Computed values

According to r2SCAN, Ir$_2$HfSn (P6$_3$/mmc, no. 194) has a 5d orbital population per Hf atom (occupied states) of 2.9, a normalized first moment of the occupied Hf 5d projected density of states about E$_F$ of -2.78 eV, a 5d orbital population per Ir atom (occupied states) of 8.1, a normalized first moment of the occupied Ir 5d projected density of states about E$_F$ of -2.99 eV, a 5s orbital population per Sn atom (occupied states) of 1.3 and a normalized first moment of the occupied Sn 5s projected density of states about E$_F$ of -8.60 eV. According to r2SCAN, Ti$_2$Au$_6$In (C2/m, no. 12) has a 5p orbital population per In atom (occupied states) of 2.6 and a normalized first moment of the occupied In 5p projected density of states about E$_F$ of -4.35 eV. At the r2SCAN level, CsRbCu$_2$F$_8$ (I-4, no. 82) shows a 2p orbital population per F atom (occupied states) of 5.6 and an occupied F 2p band center relative to the valence band maximum of -1.91 eV. At the r2SCAN level, Ti$_2$Rh$_2$Cu$_2$InAl (P-4m2, no. 115) shows a 5s orbital population per In atom (occupied states) of 1.2, a normalized first moment of the occupied In 5s projected density of states about E$_F$ of -6.69 eV, a 5p orbital population per In atom (occupied states) of 2.7, a normalized first moment of the occupied In 5p projected density of states about E$_F$ of -3.24 eV, a 3p orbital population per Al atom (occupied states) of 2.6 and a normalized first moment of the occupied Al 3p projected density of states about E$_F$ of -3.42 eV. According to r²SCAN+rVV10, C$_7$H$_7$NO$_4$S (P2$_1$/c, no. 14) has a 2p orbital population per C atom (occupied states) of 2.9, an occupied C 2p band center relative to the valence band maximum of -4.10 eV, a 1s orbital population per H atom (occupied states) of 0.7, an occupied H 1s band center relative to the valence band maximum of -5.01 eV, a 2p orbital population per O atom (occupied states) of 4.6 and an occupied O 2p band center relative to the valence band maximum of -2.48 eV. At the r2SCAN level, Pt$_2$AgSn (Fm-3m, no. 225) shows a 5d orbital population per Pt atom (occupied states) of 9.2, a normalized first moment of the occupied Pt 5d projected density of states about E$_F$ of -3.22 eV, a 4d orbital population per Ag atom (occupied states) of 9.8, a normalized first moment of the occupied Ag 4d projected density of states about E$_F$ of -4.93 eV, a 5s orbital population per Sn atom (occupied states) of 1.4 and a normalized first moment of the occupied Sn 5s projected density of states about E$_F$ of -8.68 eV. According to r2SCAN, LaIrIn$_5$ (P4/mmm, no. 123) has a 5s orbital population per In atom (occupied states) of 1.1, a normalized first moment of the occupied In 5s projected density of states about E$_F$ of -5.66 eV, a 5p orbital population per In atom (occupied states) of 1.9 and a normalized first moment of the occupied In 5p projected density of states about E$_F$ of -3.13 eV. According to r²SCAN+rVV10, Hg2In2PaI6 (C2/m) has a 5f orbital population per Pa atom (occupied states) of 1.8, an occupied Pa 5f band center relative to the valence band maximum of -0.85 eV, a 5p orbital population per I atom (occupied states) of 5.2 and an occupied I 5p band center relative to the valence band maximum of -2.85 eV. At the r2SCAN level, Fe$_2$VSe$_4$ (Cm, no. 8) shows a 3d orbital population per Fe atom (occupied states) of 6.3, an occupied Fe 3d band center relative to the valence band maximum of -4.07 eV, a 3d orbital population per V atom (occupied states) of 3.8, an occupied V 3d band center relative to the valence band maximum of -1.86 eV, a 4p orbital population per Se atom (occupied states) of 4.7 and an occupied Se 4p band center relative to the valence band maximum of -3.44 eV. According to r2SCAN, ZrTi$_7$Co$_5$ (Imm2, no. 44) has a 4d orbital population per Zr atom (occupied states) of 3.3, a normalized first moment of the occupied Zr 4d projected density of states about E$_F$ of -1.66 eV, a 3d orbital population per Ti atom (occupied states) of 3.0, a normalized first moment of the occupied Ti 3d projected density of states about E$_F$ of -1.67 eV, a 3d orbital population per Co atom (occupied states) of 7.8 and a normalized first moment of the occupied Co 3d projected density of states about E$_F$ of -2.33 eV. According to r2SCAN, SrCaAu$_2$P$_2$ (P-3m1, no. 164) has a 5d orbital population per Au atom (occupied states) of 9.7, a normalized first moment of the occupied Au 5d projected density of states about E$_F$ of -5.83 eV, a 3p orbital population per P atom (occupied states) of 4.5 and a normalized first moment of the occupied P 3p projected density of states about E$_F$ of -3.84 eV. According to r2SCAN, LaNiCuGa$_5$ (Imm2, no. 44) has a 3d orbital population per Cu atom (occupied states) of 9.6, a normalized first moment of the occupied Cu 3d projected density of states about E$_F$ of -4.03 eV, a 4s orbital population per Ga atom (occupied states) of 1.1, a normalized first moment of the occupied Ga 4s projected density of states about E$_F$ of -6.70 eV, a 4p orbital population per Ga atom (occupied states) of 2.1 and a normalized first moment of the occupied Ga 4p projected density of states about E$_F$ of -3.82 eV.